Computed values

formula  symmetry  case  method  remark  result
VSi₂  P6₂22  site-exchange disorder, S = 0.50, where S = 1 is full order and S = 0 a random alloy, magnetic moments started ferromagnetic  DFT-PBEsol  the lattice partly rebuilt itself on relaxing; a cell changed shape, which a film might not allow  shortest V–V distance 2.39 angstrom; shortest V–Si distance 2.30 angstrom; shortest Si–Si distance 2.31 angstrom
TiSi₂  Fddd  random substitution of titanium by vanadium, c = 11.9/100 per lattice site, or 36% relative to Ti sites only  DFT-PBEsol  -  shortest V–V distance 3.10 angstrom; shortest V–Ti distance 3.10 angstrom; shortest V–Si distance 2.46 angstrom; shortest Ti–Ti distance 3.08 angstrom; shortest Ti–Si distance 2.49 angstrom; shortest Si–Si distance 2.45 angstrom